Zn2GeSiP4 (space group I-4), P vacancy by r2SCAN with HSE06 band edges -> unpaired electron number in the q = +1 state 0.00, unpaired electron number in the q = 0 state 1, unpaired electron number in the q = -1 state 0.00
Mg₆ZrO₈ (space group Fm3̄m), N_O, Wyck. 8c, x/a = 0.25, y/b = 0.25, z/c = 0.25 by r2SCAN with HSE06 band edges (remark: The perfect crystal gains by a distortion that a defect or a carrier set off in another calculation, so it is probably unstable at 0 K, and these numbers are for the undistorted form) -> unpaired electron number in the q = +1 state 2, unpaired electron number in the q = 0 state 1, unpaired electron number in the q = -1 state 0.00
zircon (ZrSiO₄), Al_Si by r2SCAN with HSE06 band edges (remark: further charges may be stable) -> unpaired electron number in the q = 0 state 1, unpaired electron number in the q = -1 state 0.00
MgZnO2 (space group Pmc21), Zn vacancy by r2SCAN with HSE06 band edges (remark: further charges may be stable) -> unpaired electron number in the q = -1 state 1, unpaired electron number in the q = -2 state 0.00
CdGeN2 (space group I-42d), N on Ge's site by r2SCAN with HSE06 band edges -> unpaired electron number in the q = +1 state 0.00, unpaired electron number in the q = 0 state 1
ZrGeO4 (space group I41/a), Zr vacancy by r2SCAN with HSE06 band edges (remark: further charges may be stable) -> unpaired electron number in the q = +3 state 1, unpaired electron number in the q = +1 state 1, unpaired electron number in the q = 0 state 0.00, unpaired electron number in the q = -4 state 0.00
corundum-type Mg₄Ta₂O₉, Oᵢ by r2SCAN with HSE06 band edges (remark: further charges may be stable) -> unpaired electron number in the q = +1 state 1, unpaired electron number in the q = 0 state 0.00, unpaired electron number in the q = -2 state 0.00
Li₅ReO₆ (space group C2/m), Mg_Li, 4g site at (0, 0.32, 0) by r2SCAN with HSE06 band edges (remark: further charges may be stable; Its formation energy is below zero at every Fermi level, so either the crystal takes up this defect in bulk, or a competing phase that would limit it isn't listed) -> unpaired electron number in the q = +1 state 0.00, unpaired electron number in the q = 0 state 1
Y₃ScO₆ (space group Ia3̄), V_Y by r2SCAN with HSE06 band edges -> unpaired electron number in the q = -2 state 1, unpaired electron number in the q = -3 state 0.00
tri-α-PbO2-type ZnTa₂O₆, Al_Zn by r2SCAN with HSE06 band edges (remark: further charges may be stable) -> unpaired electron number in the q = +1 state 0.00, unpaired electron number in the q = 0 state 1
MoO₃ (space group Pna2₁), W_Mo by r2SCAN with HSE06 band edges -> unpaired electron number in the q = +3 state 1, unpaired electron number in the q = +2 state 0.00, unpaired electron number in the q = 0 state 0.00
orthorhombic CaSiN₂, V_Si, Wyck. 8c, x/a = 0.18, y/b = 0.23, z/c = 0.44 by r2SCAN with HSE06 band edges -> unpaired electron number in the q = +4 state 0.00, unpaired electron number in the q = +3 state 1, unpaired electron number in the q = +2 state 0.00, unpaired electron number in the q = -3 state 1, unpaired electron number in the q = -4 state 0.00